Calculated properties

Compound, Symmetry, System, Functional, Result
magnesium manganese tin oxide Mg2MnSnO6, "P63/mcm, No. 193", -, r2SCAN+U+rVV10, calculated band gap 3.20 eV
potassium thioarsenate, "Pnma, No. 62", start: r²SCAN, derived from DFT (r2SCAN), band gap of the r2SCAN run from which G0W0 starts 2.58 eV